Calculated properties

1. fluorine substituting for oxygen in amorphous indium zinc oxide with In:Zn = 2:1, charge +1, as a fluoride ion, with F bonded to Zn at 1.96 Å, In at 2.13 Å, Zn at 2.46 Å: r2SCAN (remark: a learned potential made the glass; a lower form exists) wavenumber of the highest harmonic normal mode of the defect in a frozen host 423 cm-1, Bader partial charge on that fluorine -0.79 e